First-principles data

We ran HSE06 + transition-state theory with a kT/h prefactor on an O vacancy near the interface of SiO2 on Si0.5Ge0.5(001) strained to Si (0.9 Å into the Si0.5Ge0.5 from interface 1, total charge 0, reaction: Si-Si + H2O → Si-OH + H-Si) (remark: one path at one site in one model; the bonds that change differ from those named; not checked against measurements) and found that its log10 of the ZPE-corrected reverse rate constant in s⁻¹ at 125 °C is -6.0 and its log10 of the ZPE-corrected reverse rate constant in s⁻¹ at 400 °C is 2.0.
We ran HSE06 + transition-state theory with a kT/h prefactor on a Ga dangling bond back-bonded to three As atoms near the HfO2/GaAs(110) interface (1.0 Å into the GaAs from interface 2, the lower (110) face of GaAs against HfO2, total charge 0, reaction: Ga• + NH3 → Ga-NH2 + H) (remark: one path at one site in one model; the released atom ends up bonded, not free; not checked against measurements) and found that its log10 of the ZPE-corrected reverse rate constant in s⁻¹ at 125 °C is 1.2 and its log10 of the ZPE-corrected reverse rate constant in s⁻¹ at 400 °C is 6.2.
We ran r2SCAN + transition-state theory with a kT/h prefactor on a normal In-O bond in the near-interface region of Al2O3 on cation-terminated In0.5Ga0.5As(001) (0.5 Å into the amorphous Al2O3 from interface 1, the upper cation-terminated (001) face of In0.5Ga0.5As against Al2O3, total charge 0, reaction: In-O + H2O → In-OH + H-O) (remark: one path at one site in one model; the products have a lower arrangement; not checked against measurements) and found that its log10 of the ZPE-corrected reverse rate constant in s⁻¹ at 125 °C is 4.3 and its log10 of the ZPE-corrected reverse rate constant in s⁻¹ at 400 °C is 8.0.